Computed values

HSE06 on r²SCAN geometries gives Ti-doped Si₃Ge (P-4m2, 2.08% of Si sites substituted, 7.5×10²⁰ cm⁻³) (ordered alloy, periodic array of neutral dopants, site beside 2 Si and 2 Ge, at the undoped r2SCAN lattice, no spin-orbit coupling) (remark: not checked against measurements) a mean energy of the Ti d level in the conduction band relative to the VBM of 1.78 eV, a Ti d-band minimum in the conduction band (relative to EV) of 1.21 eV, an upper edge of the Ti d level in the conduction band relative to the VBM of 2.53 eV, a degree of filling of the Ti d-derived band lying in the conduction band of 0.0 % and a weight on the Ti site of the Ti d level in the CB of 46 %.